DFT results

DFT-HSE06 predicts that HgBi2 in P-3m1 has a calculated band gap of 0.00 eV.
vdW-DF-cx gives Nb2PtTe6 in C2/m a formation energy of -0.41 eV per atom.
HSE06 with spin-orbit coupling where it matters, averaged at 300 K, over all directions gives AgMg2InS4 in Pmn21 (carriers: holes) a mean hole mass in HSE06 of 1.57 mₑ.
DFT-HSE06 predicts that Ca8Mn15SnSb16 in Cm has a calculated band gap of 0.44 eV.
r2SCAN+rVV10 predicts that LiCu2PSe4 in Pmn21 has a bulk modulus of 55 GPa.
DFT-r2SCAN gives Hf2Ni2Pd in I4/mmm (slab: large) (remark: −4.01 eV on another face) an adsorption energy of S by r2SCAN of -3.16 eV.
r2SCAN+rVV10 predicts that a (102) slab of Ca3SnSe4 in Pmmm has an ionization energy of 3.92 eV.
DFT-HSE06 gives sinoite (disilicon dinitride oxide) a calculated band gap of 6.60 eV.